r2SCAN+D3(BJ) run on PdSeI2 (P2_1/m, monoclinic) finished: a = 6.780 Å, b-axis length = 3.849 Å, cell parameter along the c axis = 9.214 Å, mass density = 6.448 g/cm³, average nearest-neighbor distance = 2.680 Å, mean separation ⟨d⟩ between selenium and its 3 closest neighbors = 2.537 Å
r²SCAN run on β′-molybdic oxide (P2_1/c, monoclinic), P atom occupying a Mo lattice site (P(Mo)) (4-fold site), 1 in every 8 substituted finished: a = 7.143 Å, b-axis length = 7.596 Å, cell parameter along the c axis = 10.47 Å, average nearest-neighbor distance at the 4-coordinate dopant site = 1.541 Å, relative change in volume per atom = 0.006 %
HSE run on ScGa3Al3N7 (Cm, monoclinic), C atom occupying a N lattice site (C(N)) (site 3 of 7), 1 in every 21 substituted finished: a = 10.60 Å, b-axis length = 3.192 Å, cell parameter along the c axis = 9.506 Å, average nearest-neighbor distance at the 4-coordinate dopant site = 1.991 Å, relative change in volume per atom = 0.824 %
HSE run on Cs2PdS2 (Cmc2_1, orthorhombic) finished: a = 3.711 Å, b-axis length = 12.71 Å, cell parameter along the c axis = 12.85 Å